Calculated properties

Compound & Symmetry & Case & Theory & Adsorption energy of H by a learned potential, which relaxed the structure [eV] & Adsorption energy of CH3 by a learned potential, which relaxed the structure [eV] & Adsorption energy of H less that of CH3 by a learned potential, which relaxed the structure [eV] \\
\hline
NiAs-type NiBi & - & (21-30) slab & PET-MAD, on a structure that it relaxed and DFT didn't & -0.55 & 0.34 & -0.90 \\
hexagonal PrPtP & No. 187 & (10-11) slab & learned potential, on a structure that it relaxed and DFT didn't & -0.73 & 0.13 & -0.85 \\